DFT results

* O vacancy with added H near the amorphous Al₂O₃/amorphous In₃GaZn₂O₈ interface, 1.3 Å into the amorphous In3GaZn2O8 from interface 1: TASK (remark: one site in one model; the glass itself may hold the carrier; the passivant doesn't stay bonded at the defect; includes a wider rearrangement of the stack; the same calculation in HSE06 missed its lab check) ε(+3/+1) − E_VBM, a-In₃GaZn₂O₈ 1.97 eV
* an O vacancy with added H near the interface of amorphous HfO2 on amorphous In3GaZn2O8, 0.1 Å into the amorphous HfO2 from interface 1: TASK (remark: one site in one model; a metastable level in HSE06; the glass itself may hold the carrier; the passivant doesn't stay bonded at the defect; includes a wider rearrangement of the stack; the same calculation in HSE06 missed its lab check) ε(+2/+1) − E_VBM, a-In₃GaZn₂O₈ 1.58 eV